NiCoFe2 (Pmm2, No. 25), +1.2% shear strain between [001] and [010] / DFT-PBEsol / average distance from each atom to its closest neighbor: 2.463 Å / shortest Ni–X distance (X in the first shell): 2.464 Å / longest Ni bond length in the first coordination shell: 2.503 Å
Al2TeI2, 2D form / DFT (LDA) / average distance from each atom to its closest neighbor: 2.875 Å / out-of-plane distance between the outermost atoms: 6.686 Å / unit-cell parameter a: 4.065 Å / average nearest-neighbor distance at the 6-coordinate Al site: 2.882 Å
ordered Hf0.25Zr0.75O2 (P-4m2, No. 115), +3.6% uniaxial strain along [001], other dimensions held / DFT-PBE / average distance from each atom to its closest neighbor: 2.065 Å / shortest O–X distance (X in the first shell): 2.061 Å / longest O bond length in the first coordination shell: 2.067 Å
GaSc2N3 (Cm, No. 8), on the lattice of In2GaN3 / DFT-PBEsol / average distance from each atom to its closest neighbor: 2.051 Å / average nearest-neighbor distance at the 4-coordinate Sc site: 2.119 Å
VAg4O4 (I-4, No. 82), +1% biaxial strain in the (100) plane, other dimensions held / DFT-PBEsol / average distance from each atom to its closest neighbor: 1.963 Å / shortest Ag–X distance (X in the first shell): 2.249 Å / longest Ag bond length in the first coordination shell: 2.416 Å
alpha-quartz silica (P3_221, No. 154), +3% uniaxial strain along [1-100], other dimensions held / DFT-PBE / average distance from each atom to its closest neighbor: 1.626 Å / shortest Si–X distance (X in the first shell): 1.624 Å / longest Si bond length in the first coordination shell: 1.631 Å
lead iron tantalate (Pb2FeTaO6) (P4/mmm, No. 123), on the lattice of Ba2FeTaO6 / DFT-PBE / average distance from each atom to its closest neighbor: 2.163 Å / average nearest-neighbor distance at the 12-coordinate Pb site: 2.922 Å
ordered Ge1.5Si1.5N4 (C2, No. 5), +1.6% biaxial strain in the (001) plane, other dimensions held / DFT-PBEsol / average distance from each atom to its closest neighbor: 1.779 Å / shortest N–X distance (X in the first shell): 1.742 Å / longest N bond length in the first coordination shell: 1.885 Å
AsGe2BiSe5 (P3m1, No. 156), on the lattice of SbGe2BiSe5 / rev-vdW-DF2 / average distance from each atom to its closest neighbor: 2.736 Å / average nearest-neighbor distance at the 6-coordinate As site: 2.785 Å
BiBa2SbO6 (P4/mmm, No. 123), +2.4% shear strain between [001] and [110] / DFT-PBEsol / average distance from each atom to its closest neighbor: 2.276 Å / shortest Bi–X distance (X in the first shell): 2.149 Å / longest Bi bond length in the first coordination shell: 2.274 Å
Al3BP4 (R3m, No. 160), on the lattice of Al3BAs4 / DFT (LDA) / average distance from each atom to its closest neighbor: 2.282 Å / avg. 1NN shell distance (P site): 2.356 Å
SnBaCs2I6 (P4/m, No. 83), +1% biaxial strain in the (001) plane, other dimensions held / DFT-PBEsol / average distance from each atom to its closest neighbor: 3.331 Å / shortest I–X distance (X in the first shell): 3.129 Å / longest I bond length in the first coordination shell: 3.390 Å